Simulation summary

| formula | symmetry | method | remark | result | lab value |
|---|---|---|---|---|---|
| Al5Mn7Ni4 | P-43m | r2SCAN meta-GGA | - | maximum local moment m_max 3.62 μB; spontaneous magnetization 0.15 T; magnitude of the spin polarization at the Fermi level 5 %; energy change from FM to the most stable non-FM ordering -141 meV per magnetic atom | - |
| CrMgO7P2 | P-1 | r2SCAN+U | the magnetic order is undecided | maximum local moment m_max 3.11 μB; spontaneous magnetization 0.38 T; energy change from FM to the most stable non-FM ordering -1 meV per magnetic atom | - |
| Co2Ti10N5TeI2 | P-4m2 | r2SCAN meta-GGA | the magnetic order is undecided | maximum local moment m_max 1.63 μB; spontaneous magnetization 0.04 T; magnitude of the spin polarization at the Fermi level 12 % | - |
| AcO3Ti | Pnma | r2SCAN meta-GGA | the magnetic order is undecided | maximum local moment m_max 0.65 μB; spontaneous magnetization 0.18 T; energy change from FM to the most stable non-FM ordering 1 meV per magnetic atom | - |
| Co3Fe4Sn | R-3m | r2SCAN meta-GGA | - | maximum local moment m_max 3.06 μB; spontaneous magnetization 1.99 T; magnitude of the spin polarization at the Fermi level 65 %; energy change from FM to the most stable non-FM ordering 33 meV per magnetic atom | - |
| Cu3K2O12Se4 | P-1 | r2SCAN+U | the magnetic order is undecided | maximum local moment m_max 0.70 μB; spontaneous magnetization 0.03 T; energy change from FM to the most stable non-FM ordering -7 meV per magnetic atom | - |
| MnZn3 | P63/mmc | r2SCAN meta-GGA | - | maximum local moment m_max 3.75 μB; spontaneous magnetization 0.76 T; magnitude of the spin polarization at the Fermi level 33 %; energy change from FM to the most stable non-FM ordering 24 meV per magnetic atom | MnZn3 (α): ordered moment = 2.5 μB (for Mn, neutron diffraction) |
| cupric oxide | P2/m | r2SCAN+U | - | maximum local moment m_max 0.65 μB; spontaneous magnetization 0.00 T; energy change from FM to the most stable non-FM ordering -52 meV per magnetic atom | CuO (C2/c): ordered moment = 0.6 μB (for Cu, approximate) |
| La3Ni2O9Ta | P21/c | r2SCAN+U | - | maximum local moment m_max 1.67 μB; spontaneous magnetization 0.00 T; energy change from FM to the most stable non-FM ordering -59 meV per magnetic atom | - |
| Cu4NiO8Rh2Sn | P2/m | r2SCAN+U | - | maximum local moment m_max 1.69 μB; spontaneous magnetization 0.00 T; energy change from FM to the most stable non-FM ordering -3 meV per magnetic atom | - |
| N7Ti8 | P4/mmm | r2SCAN meta-GGA | the magnetic order is undecided | maximum local moment m_max 0.15 μB; spontaneous magnetization 0.03 T; magnitude of the spin polarization at the Fermi level 2 %; energy change from FM to the most stable non-FM ordering -2 meV per magnetic atom | - |
| BaBO3 | Pnma | r2SCAN meta-GGA | the magnetic order is undecided | maximum local moment m_max 0.43 μB; spontaneous magnetization 0.00 T; energy change from FM to the most stable non-FM ordering 0.0 meV per magnetic atom | - |